Relaxed structures from a DFT study of randomly placed Sn atoms on Ir sites in Ir (Fm-3m); 5.8 per 100 lattice sites

They can include metastable forms, forms that only their symmetry keeps from distorting, and reference structures, such as a clean host or a free molecule. Many lattices were held, and may come from another functional. Learned potentials proposed many of the starting structures, and made any amorphous part.

A periodic cell (196 Ir and 12 Sn atoms), relaxed in PBEsol with the lattice free:
208
Lattice="3.8656 -9.6453 9.6578 3.85 -7.715 -11.5818 13.5147 5.7912 0.01" pbc="T T T"
Ir 5.753 -7.727 -9.676
Ir 7.693 -5.824 -9.692
Ir 11.585 -5.776 -9.642
Ir 13.511 -3.896 -9.608
Ir 17.357 -3.858 -9.64
Ir 9.62 -3.823 -9.642
Ir 15.479 -1.934 -9.602
Ir 9.601 -9.638 -7.78
Ir 7.67 -7.69 -7.753
Ir 11.611 -7.739 -7.758
Ir 5.737 -5.834 -7.75
Ir 5.782 -9.639 -7.711
Ir 3.844 -7.739 -7.699
Ir 9.697 -5.788 -7.749
Ir 13.519 -5.814 -7.7
Ir 17.359 -5.798 -7.718
Sn 7.651 -3.974 -7.654
Ir 11.617 -3.905 -7.715
Ir 15.43 -3.875 -7.743
Ir 13.501 -1.923 -7.713
Ir 15.45 0.007 -7.696
Ir 5.775 -11.626 -5.836
Ir 9.62 -11.577 -5.754
Ir 7.712 -9.685 -5.826
Ir 11.594 -9.648 -5.776
Ir 5.78 -7.714 -5.825
Sn 9.638 -7.715 -5.793
Ir 13.503 -7.719 -5.795
Ir 17.388 -7.69 -5.802
Ir 3.882 -5.79 -5.816
Ir 11.616 -5.758 -5.776
Ir 15.435 -5.781 -5.772
Ir 13.531 -3.861 -5.787
Ir 17.344 -3.871 -5.821
Ir 15.43 -1.97 -5.81
Ir 13.502 0.013 -5.799
Ir 7.668 -5.828 -5.731
Ir 9.673 -3.894 -5.732
Ir 5.723 -3.845 -5.733
Ir 7.71 -1.91 -5.742
Ir 11.662 -1.941 -5.733
Ir 9.656 -13.528 -3.865
Ir 7.71 -11.596 -3.876
Ir 15.473 -11.582 -3.86
Sn 5.773 -9.655 -3.857
Ir 17.379 -9.596 -3.889
Ir 3.853 -7.711 -3.857
Ir 11.585 -7.679 -3.855
Ir 19.311 -7.713 -3.86
Ir 5.783 -5.794 -3.857
Ir 13.52 -5.787 -3.853
Ir 17.34 -5.819 -3.855
Ir 7.708 -3.879 -3.886
Ir 15.456 -3.86 -3.871
Ir 5.754 -1.9 -3.864
Ir 9.682 -1.928 -3.889
Ir 7.708 0.04 -3.87
Ir 11.582 0.008 -3.857
Ir 11.548 -11.575 -3.814
Ir 9.623 -9.668 -3.841
Ir 13.511 -9.591 -3.818
Ir 7.702 -7.698 -3.791
Ir 15.424 -7.721 -3.844
Ir 9.658 -5.746 -3.798
Ir 11.585 -3.869 -3.829
Ir 3.858 -3.826 -3.842
Ir 13.516 -1.958 -3.824
Sn 15.435 0.008 -3.829
Ir 13.482 1.97 -3.846
Ir 11.566 -13.556 -1.959
Ir 9.575 -11.592 -1.959
Ir 13.555 -11.572 -1.972
Ir 11.567 -9.586 -1.983
Ir 15.418 -9.626 -1.958
Ir 15.451 -5.742 -1.955
Ir 9.626 -15.439 -1.927
Ir 7.704 -13.505 -1.944
Ir 15.415 -13.538 -1.921
Ir 5.8 -11.61 -1.899
Sn 17.393 -11.569 -1.909
Ir 7.746 -9.636 -1.888
Ir 19.33 -9.609 -1.92
Ir 5.775 -7.684 -1.875
Ir 9.648 -7.701 -1.927
Ir 13.487 -7.664 -1.935
Ir 17.401 -7.723 -1.946
Ir 3.904 -5.792 -1.916
Ir 7.708 -5.772 -1.914
Ir 11.594 -5.809 -1.919
Ir 5.759 -3.881 -1.922
Ir 9.677 -3.871 -1.906
Ir 13.498 -3.864 -1.912
Ir 17.352 -3.862 -1.881
Ir 1.93 -3.763 -1.933
Ir 15.439 -2.012 -1.911
Ir 3.868 -1.912 -1.926
Sn 7.73 -1.924 -1.92
Ir 11.578 -1.92 -1.928
Ir 9.693 0.04 -1.921
Ir 13.434 0.004 -1.915
Ir 5.752 0.052 -1.926
Ir 11.602 1.957 -1.913
Ir 13.497 3.865 -1.923
Sn 11.52 -11.513 -0.119
Ir 7.695 -15.449 0.007
Ir 9.573 -13.53 -0.023
Ir 7.726 -11.568 0.005
Ir 15.454 -11.548 -0.011
Ir 5.812 -9.655 0.009
Ir 9.615 -9.586 0.018
Ir 13.511 -9.603 -0.012
Ir 3.891 -7.758 0.008
Ir 7.698 -7.712 -0.011
Ir 11.587 -7.72 0.017
Sn 15.465 -7.692 0.012
Ir 19.304 -7.717 0.032
Ir 5.792 -5.777 0.033
Ir 9.663 -5.782 0.006
Ir 13.483 -5.762 0.019
Ir 17.414 -5.751 0.019
Ir 11.576 -3.857 0
Ir 15.429 -3.872 0.047
Ir 3.855 -3.83 -0.016
Ir 13.48 -1.963 0.008
Ir 1.917 -1.921 0.009
Ir 5.771 -1.917 0.02
Ir 9.701 -1.933 0.034
Ir 3.853 -0.01 -0.014
Ir 7.722 0.046 0.016
Ir 11.581 0.004 0.031
Sn 15.435 -0.004 0.002
Ir 5.775 1.912 0.023
Ir 9.66 1.943 0.002
Ir 13.503 1.943 0.013
Ir 11.598 3.855 0.004
Ir 17.424 -9.636 0.056
Ir 7.726 -3.882 0.052
Ir 7.72 -13.507 1.937
Ir 5.807 -11.552 1.932
Ir 7.715 -9.627 1.945
Ir 5.792 -7.729 1.945
Ir 9.65 -7.71 1.932
Ir 7.717 -5.845 1.908
Ir 5.737 -3.875 1.875
Ir 9.691 -3.858 1.919
Ir 13.522 -3.863 1.935
Ir 17.383 -3.854 1.944
Ir 3.835 -1.922 1.942
Ir 7.724 -1.883 1.88
Ir 5.791 0.008 1.925
Ir 9.674 0.02 1.904
Ir 11.586 1.936 1.933
Ir 9.622 -11.572 1.954
Sn 13.633 -11.509 2.02
Ir 11.566 -9.617 1.953
Ir 15.501 -9.606 1.977
Ir 13.484 -7.713 1.976
Ir 17.437 -7.678 2
Ir 3.88 -5.799 1.957
Ir 11.581 -5.791 1.952
Ir 15.449 -5.75 1.981
Ir 1.931 -3.826 1.967
Ir 15.442 -1.959 1.977
Ir 11.6 -1.927 1.96
Ir 13.486 -0.002 1.968
Sn 7.655 -3.856 3.788
Ir 11.616 -3.854 3.837
Ir 9.678 -1.88 3.839
Ir 15.449 -0.015 3.84
Ir 5.814 -13.468 3.862
Ir 7.709 -11.556 3.861
Ir 5.785 -9.643 3.874
Ir 9.651 -9.64 3.869
Ir 13.524 -9.573 3.936
Ir 3.848 -7.731 3.855
Ir 7.724 -7.707 3.866
Ir 11.58 -7.701 3.878
Ir 15.454 -7.698 3.869
Ir 5.755 -5.83 3.877
Ir 9.662 -5.819 3.858
Ir 13.524 -5.784 3.876
Ir 17.375 -5.777 3.879
Ir 3.871 -3.868 3.857
Ir 15.451 -3.851 3.905
Ir 13.506 -1.925 3.871
Ir 11.58 0.019 3.88
Ir 5.797 -11.555 5.778
Ir 7.716 -9.626 5.802
Ir 5.776 -7.732 5.791
Ir 9.659 -7.704 5.795
Ir 13.544 -7.719 5.815
Ir 3.855 -5.803 5.789
Ir 7.7 -5.83 5.807
Ir 11.632 -5.828 5.8
Ir 15.44 -5.754 5.803
Ir 13.51 -3.854 5.807
Ir 17.396 -3.849 5.797
Ir 11.629 -1.883 5.799
Ir 15.444 -1.927 5.788
Sn 9.718 -3.862 5.862
Ir 5.779 -9.657 7.724
Ir 3.866 -7.715 7.721
Ir 7.695 -7.726 7.721
Ir 11.597 -7.729 7.733
Ir 13.521 -5.823 7.701
Ir 15.477 -3.839 7.704
Ir 9.656 -5.84 7.769
Ir 17.377 -3.853 9.66

A periodic cell (196 Ir and 12 Sn atoms), relaxed in PBEsol with the lattice free:
208
Lattice="3.8593 -7.7194 -11.582 -11.5929 3.8543 -7.7229 7.7296 11.577 -3.8558" pbc="T T T"
Ir -0.004 7.678 -23.107
Ir -1.88 3.859 -21.25
Ir 0.006 5.754 -21.205
Sn -3.94 3.858 -19.368
Ir -5.783 -1.937 -19.262
Ir -3.798 -0.006 -19.264
Ir -1.906 1.884 -19.316
Ir 0.04 3.861 -19.318
Ir -1.903 5.822 -19.297
Ir 1.935 5.797 -19.315
Ir 0.017 7.699 -19.325
Ir -5.786 -3.871 -17.368
Ir -7.718 -1.933 -17.361
Ir -3.838 -1.911 -17.363
Ir -5.817 -0.012 -17.368
Ir -1.904 0.01 -17.352
Ir 0.045 1.883 -17.371
Ir 3.802 1.947 -17.412
Ir 1.924 3.863 -17.367
Ir 5.764 3.899 -17.382
Ir 0.042 5.841 -17.365
Ir 3.86 5.774 -17.372
Ir -1.957 7.685 -17.362
Ir 1.997 7.689 -17.361
Sn 0.003 9.639 -17.372
Ir -3.87 1.887 -17.349
Sn -1.854 3.851 -17.296
Ir -3.883 5.824 -17.35
Ir -5.76 -1.949 -15.474
Ir -7.727 0.009 -15.46
Ir -0.022 -0.01 -15.452
Ir 3.803 -0.031 -15.45
Ir -3.853 -3.866 -15.445
Sn -0.02 -3.856 -15.435
Ir -1.969 -1.901 -15.438
Ir 1.924 -1.918 -15.448
Ir -3.876 0 -15.435
Ir -5.785 1.919 -15.431
Ir -1.926 1.886 -15.382
Ir 1.921 1.931 -15.437
Sn 5.709 1.925 -15.368
Ir -3.877 3.858 -15.395
Ir 0.05 3.863 -15.384
Ir 3.812 3.913 -15.442
Ir 7.728 3.89 -15.432
Ir -1.92 5.825 -15.39
Ir 1.914 5.804 -15.426
Ir 5.796 5.787 -15.425
Ir -3.859 7.716 -15.435
Ir 0.01 7.692 -15.396
Ir 3.854 7.71 -15.414
Ir -1.963 9.64 -15.409
Ir 1.97 9.638 -15.41
Ir -0.008 -5.835 -13.484
Ir -1.979 -3.869 -13.479
Ir 1.915 -3.84 -13.475
Ir -3.882 -1.929 -13.512
Ir -0.028 -1.894 -13.465
Ir 3.801 -1.938 -13.534
Ir 5.759 -0.076 -13.547
Ir -5.746 0.015 -13.506
Ir -1.928 -0.022 -13.484
Ir 1.868 0.007 -13.543
Ir -7.702 1.878 -13.501
Ir -3.838 1.931 -13.512
Ir 0.006 1.927 -13.5
Ir 3.794 1.966 -13.481
Ir 7.766 1.999 -13.513
Ir -5.809 3.86 -13.503
Ir -1.946 3.858 -13.518
Ir 1.937 3.864 -13.487
Ir 5.779 3.899 -13.465
Ir 9.669 3.876 -13.508
Ir -3.847 5.779 -13.501
Ir -0.002 5.781 -13.484
Ir 3.854 5.791 -13.499
Ir 7.685 5.799 -13.497
Ir -5.724 7.697 -13.523
Ir -1.934 7.734 -13.492
Ir 1.934 7.719 -13.504
Ir 5.774 7.716 -13.504
Ir -3.869 9.606 -13.505
Ir 0.008 9.65 -13.516
Ir 3.884 9.633 -13.489
Ir -1.972 11.528 -13.495
Ir -0.031 -3.87 -11.587
Ir 1.886 -1.957 -11.571
Ir -1.943 -1.934 -11.58
Ir -7.722 -0.008 -11.584
Ir -3.851 -0.009 -11.575
Ir -0.012 0.014 -11.554
Sn 3.86 0.001 -11.567
Ir -9.699 1.887 -11.586
Ir -5.75 1.923 -11.615
Ir -1.935 1.933 -11.579
Ir 1.871 1.966 -11.554
Ir 5.785 2.018 -11.593
Ir -7.673 3.887 -11.596
Ir -3.854 3.858 -11.586
Ir -0.025 3.874 -11.586
Ir 3.83 3.871 -11.57
Ir 7.742 3.862 -11.578
Ir -5.776 5.78 -11.579
Ir -1.919 5.784 -11.579
Ir 1.929 5.779 -11.572
Ir 5.794 5.795 -11.566
Ir 9.612 5.778 -11.606
Ir -3.854 7.711 -11.575
Ir 0.002 7.716 -11.588
Ir 3.852 7.713 -11.573
Ir 7.726 7.713 -11.592
Ir -5.727 9.639 -11.554
Ir -1.916 9.64 -11.586
Ir 1.926 9.638 -11.581
Ir 0 11.545 -11.555
Ir -3.838 11.578 -11.575
Ir 1.895 -5.78 -11.522
Ir 3.831 -3.848 -11.511
Ir 5.787 -1.993 -11.511
Ir -1.952 13.503 -11.544
Ir -0.011 -1.941 -9.655
Ir -5.765 -0.035 -9.655
Ir -1.95 -0.003 -9.664
Sn -7.725 1.924 -9.659
Ir -3.872 1.929 -9.655
Ir -0.012 1.925 -9.657
Ir -9.662 3.854 -9.66
Ir -3.844 5.794 -9.656
Ir -0.024 5.791 -9.673
Ir 3.867 5.772 -9.657
Ir 7.747 5.792 -9.654
Ir -5.78 7.692 -9.667
Ir -1.939 7.706 -9.661
Ir 1.92 7.71 -9.663
Ir 5.78 7.689 -9.665
Ir -7.666 9.633 -9.698
Ir -0.013 9.624 -9.656
Ir 3.854 9.661 -9.662
Ir -1.911 11.566 -9.664
Ir 1.917 11.571 -9.659
Ir 0.002 13.502 -9.662
Ir 1.91 -3.871 -9.644
Ir 3.856 -1.931 -9.611
Ir 1.887 0.001 -9.603
Ir 5.832 0.019 -9.562
Ir 3.865 1.947 -9.633
Ir -5.729 3.877 -9.639
Ir -1.939 3.855 -9.647
Ir 1.912 3.876 -9.646
Ir 5.786 3.872 -9.645
Ir -7.692 5.732 -9.641
Ir -3.837 9.636 -9.627
Ir 3.88 -0.003 -7.75
Ir 1.883 5.783 -7.767
Ir 5.827 5.796 -7.751
Ir 3.853 7.703 -7.814
Ir 1.886 9.641 -7.753
Ir 5.829 9.628 -7.774
Ir 3.852 11.611 -7.767
Ir 1.913 -1.964 -7.742
Ir -1.95 -1.944 -7.734
Ir -3.87 -0.028 -7.738
Ir -0.056 -0.004 -7.745
Ir -5.764 1.923 -7.703
Ir -1.945 1.922 -7.74
Ir 5.795 1.934 -7.72
Ir 1.921 1.958 -7.748
Ir 3.859 3.849 -7.736
Ir -7.733 3.885 -7.708
Ir -3.86 3.853 -7.72
Ir -0.002 3.854 -7.747
Ir -5.797 5.791 -7.712
Ir -1.94 5.793 -7.737
Ir -3.846 7.715 -7.737
Ir -0.012 7.714 -7.738
Ir 7.727 7.721 -7.724
Ir -1.94 9.651 -7.744
Ir -0.016 11.564 -7.725
Ir 1.899 13.479 -7.738
Sn 3.917 9.609 -5.861
Ir 1.906 -3.827 -5.8
Ir -0.054 -1.976 -5.842
Ir -1.922 -0.013 -5.82
Sn 1.948 0 -5.796
Ir -3.872 1.906 -5.848
Ir -0.05 1.941 -5.788
Ir 3.916 1.99 -5.807
Ir 1.893 3.818 -5.793
Ir -5.825 3.858 -5.816
Ir -1.923 3.869 -5.848
Ir -3.863 5.811 -5.835
Ir -0.023 5.784 -5.814
Sn 3.865 5.807 -5.799
Ir -1.921 7.701 -5.792
Ir 1.861 7.732 -5.827
Ir 5.895 7.71 -5.784
Ir 7.75 9.667 -5.793
Ir 5.779 11.563 -5.779
Ir -0.03 -0.054 -3.891
Ir -1.972 1.89 -3.928
Ir 1.945 1.964 -3.87
Ir 3.935 3.827 -3.886
Ir -0.053 3.864 -3.908
Ir 1.9 5.841 -3.891
Ir 3.902 7.714 -3.796
Ir 5.842 9.646 -3.817
Sn -0.071 1.871 -1.929
Sn 2.003 3.925 -1.935

A periodic cell (196 Ir and 12 Sn atoms), relaxed in PBEsol with the lattice free:
208
Lattice="-0.0053 11.5738 -7.7194 -0.0042 -7.719 -11.5836 -15.4493 0.0023 -0.0071" pbc="T T T"
Ir -3.938 3.807 -19.261
Ir -11.569 1.926 -17.427
Ir -7.74 1.929 -17.4
Ir -3.864 1.916 -17.373
Ir -0.037 1.928 -17.417
Ir -5.814 3.812 -17.379
Ir -13.524 3.896 -17.398
Ir -9.674 3.822 -17.347
Ir -1.946 3.82 -17.344
Ir -13.524 -1.923 -15.452
Ir -1.918 -1.9 -15.457
Ir -11.604 0.002 -15.469
Ir -7.738 0.043 -15.48
Sn -13.544 1.937 -15.458
Ir -7.742 3.82 -15.454
Ir -11.598 3.876 -15.464
Ir -9.658 5.804 -15.457
Ir -3.862 -0.008 -15.442
Ir -0.012 -0.016 -15.439
Ir -9.684 1.893 -15.439
Ir -5.78 1.929 -15.446
Ir -1.909 1.89 -15.435
Ir -3.825 3.807 -15.447
Ir -0.062 3.882 -15.445
Ir -13.537 5.793 -15.427
Sn -5.796 5.787 -15.42
Ir -1.956 5.803 -15.446
Ir -7.735 1.887 -13.553
Ir -9.687 3.857 -13.616
Ir -11.613 5.813 -13.552
Ir -9.68 -3.866 -13.548
Ir -5.789 -3.897 -13.469
Ir -13.52 -3.846 -13.526
Ir -1.893 -3.828 -13.511
Ir -15.447 -1.929 -13.522
Ir -11.632 -1.938 -13.489
Sn -7.666 -1.938 -13.453
Ir -3.868 -1.905 -13.486
Ir -13.532 -0.034 -13.484
Ir -9.674 0.02 -13.504
Ir -5.749 0.029 -13.524
Ir -1.933 -0.004 -13.515
Ir -11.582 1.902 -13.511
Ir -3.837 1.933 -13.505
Ir -0.034 1.926 -13.469
Ir -5.757 3.809 -13.499
Ir -13.557 3.891 -13.504
Ir -1.926 3.857 -13.519
Ir -15.454 5.793 -13.526
Ir -7.772 5.847 -13.533
Ir -3.822 5.77 -13.479
Ir -9.708 7.705 -13.512
Ir -5.757 7.735 -13.478
Ir -1.932 7.701 -13.53
Sn -7.812 3.87 -11.659
Ir -13.522 -5.774 -11.607
Sn -9.681 -5.799 -11.591
Ir -5.797 -5.802 -11.571
Ir -15.402 -3.809 -11.577
Ir -11.627 -3.83 -11.589
Ir -3.894 -3.819 -11.587
Ir -9.696 -1.93 -11.561
Ir -1.934 -1.926 -11.577
Ir -11.616 -0.016 -11.593
Ir -3.837 -0.007 -11.566
Ir -0.016 -0.023 -11.583
Ir -13.559 1.904 -11.593
Ir -9.666 1.855 -11.576
Ir -5.763 1.871 -11.587
Ir -1.936 1.923 -11.563
Ir -15.453 3.859 -11.585
Sn -11.588 3.86 -11.575
Ir -3.831 3.858 -11.604
Ir -13.567 5.827 -11.578
Ir -5.784 5.819 -11.604
Ir -1.913 5.785 -11.567
Ir -9.698 5.868 -11.579
Ir -11.622 7.735 -11.587
Ir -7.724 7.689 -11.561
Ir -3.849 7.712 -11.586
Ir -0.019 7.728 -11.59
Sn -1.924 -5.728 -11.51
Ir -7.71 -3.877 -11.531
Ir -13.524 -1.902 -11.548
Ir -5.751 -1.886 -11.537
Ir -7.707 0.023 -11.537
Ir -7.729 -5.815 -9.65
Ir -13.531 -3.853 -9.664
Ir -5.79 -3.817 -9.675
Ir -11.618 -1.926 -9.653
Ir -7.723 1.934 -9.659
Ir -0.005 1.926 -9.652
Ir -1.936 3.856 -9.65
Ir -0.019 5.792 -9.654
Ir -13.521 7.703 -9.661
Ir -5.814 7.695 -9.657
Ir -15.42 9.602 -9.664
Ir -7.738 9.639 -9.659
Ir -15.416 -5.777 -9.622
Ir -11.625 -5.776 -9.627
Ir -3.887 -5.786 -9.639
Ir -9.675 -3.819 -9.643
Ir -1.92 -3.81 -9.601
Ir -15.452 -1.919 -9.646
Ir -7.735 -1.924 -9.647
Ir -3.825 -1.92 -9.634
Ir -13.536 0.015 -9.645
Ir -9.674 -0.003 -9.646
Ir -5.794 0.015 -9.64
Ir -1.902 -0.009 -9.641
Ir -11.599 1.891 -9.626
Ir -3.81 1.878 -9.65
Ir -13.564 3.855 -9.627
Ir -9.659 3.857 -9.564
Sn -5.714 3.86 -9.59
Ir -11.597 5.824 -9.629
Ir -7.744 5.821 -9.622
Ir -3.82 5.833 -9.645
Ir -9.684 7.735 -9.646
Ir -1.913 7.729 -9.648
Ir -11.611 9.643 -9.645
Ir -3.881 9.594 -9.639
Ir -7.778 -3.839 -7.775
Ir -9.713 -1.906 -7.751
Ir -5.759 -1.948 -7.761
Ir -13.551 5.777 -7.763
Ir -9.652 9.68 -7.757
Ir -15.448 -3.855 -7.72
Ir -11.596 -3.849 -7.74
Ir -3.821 -3.827 -7.714
Ir -13.521 -1.936 -7.733
Ir -1.914 -1.898 -7.7
Ir -15.448 0.005 -7.718
Ir -11.604 -0.01 -7.71
Ir -7.725 0.027 -7.737
Ir -3.857 -0.008 -7.723
Ir -13.525 1.928 -7.733
Ir -9.67 1.905 -7.738
Ir -5.787 1.89 -7.682
Ir -1.926 1.924 -7.717
Ir -11.608 3.859 -7.727
Ir -7.764 3.852 -7.701
Ir -3.812 3.856 -7.672
Ir -0.007 3.856 -7.729
Ir -9.671 5.794 -7.717
Ir -5.784 5.823 -7.689
Ir -1.93 5.792 -7.716
Ir -15.449 7.72 -7.727
Ir -11.6 7.736 -7.722
Ir -7.73 7.731 -7.72
Ir -3.865 7.727 -7.732
Ir -13.53 9.628 -7.729
Ir -5.799 9.599 -7.738
Ir -1.951 9.625 -7.708
Ir -7.688 11.541 -7.725
Ir -15.416 11.568 -7.723
Ir -11.636 11.553 -7.734
Ir -9.666 7.758 -5.859
Ir -13.525 -3.847 -5.793
Ir -15.444 -1.926 -5.802
Ir -11.598 -1.925 -5.801
Sn -7.733 -1.93 -5.8
Ir -3.862 -1.923 -5.792
Ir -13.507 -0.006 -5.823
Ir -9.702 0.024 -5.796
Ir -5.778 -0.006 -5.794
Ir -1.925 0.005 -5.786
Ir -15.439 1.929 -5.804
Ir -11.616 1.94 -5.796
Ir -7.732 1.903 -5.795
Ir -3.848 1.915 -5.809
Ir -9.674 3.814 -5.835
Ir -13.523 3.859 -5.819
Ir -5.833 3.851 -5.841
Ir -1.874 3.865 -5.827
Ir -15.443 5.791 -5.799
Ir -11.647 5.79 -5.847
Ir -7.698 5.799 -5.816
Ir -3.852 5.819 -5.826
Ir -13.53 7.683 -5.839
Ir -5.79 7.735 -5.779
Ir -1.928 7.701 -5.779
Ir -1.933 -1.981 -3.917
Ir -13.512 -1.93 -3.872
Ir -9.689 -1.937 -3.852
Ir -15.394 -0.011 -3.917
Ir -11.598 0.004 -3.869
Ir -3.893 0.005 -3.896
Ir -13.54 1.919 -3.903
Ir -9.663 1.933 -3.859
Ir -5.81 1.89 -3.881
Ir -1.886 1.945 -3.889
Ir -11.632 3.823 -3.889
Ir -7.699 3.813 -3.892
Ir -0.009 3.865 -3.868
Sn -9.727 5.779 -3.947
Ir -5.8 5.822 -3.901
Ir -5.766 -1.922 -3.815
Ir -7.744 0.014 -3.832
Sn -3.863 3.855 -3.849
Sn -1.92 -0.066 -2.008
Ir -9.666 -0.023 -1.965
Ir -11.644 1.924 -1.98
Ir -15.399 1.957 -1.956
Ir -13.524 -0.002 -1.944
Ir -5.786 -0.01 -1.93
Ir -7.694 1.946 -1.941
Ir -3.879 1.868 -1.875
